Calculated properties

## K2SrBe2F8 in R-3m, no. 166
r²SCAN results
enthalpy of formation: -3.60 eV atom⁻¹

## SrZrO3 in R-3c, no. 167
r²SCAN results
enthalpy of formation: -3.58 eV atom⁻¹
expt.: SrZrO3 (Pnma): formation enthalpy -1767.3 kJ/mol (298 K)

## Cs3Li2F5 in Amm2, no. 38
r²SCAN results
enthalpy of formation: -2.83 eV atom⁻¹

## LuYAg2Se4 in Imma, no. 74
r2SCAN+rVV10 results
enthalpy of formation: -1.36 eV atom⁻¹

## OsGe2 in C2/m, no. 12
r²SCAN results
enthalpy of formation: -0.06 eV atom⁻¹

## KCuGaO3 in C2/c, no. 15
r²SCAN results
enthalpy of formation: -1.40 eV atom⁻¹

## HfVAs in P4/nmm, no. 129
r²SCAN results
enthalpy of formation: -0.86 eV atom⁻¹

## U5Ga3N in P63/mcm, no spin
r²SCAN results
enthalpy of formation: -0.18 eV atom⁻¹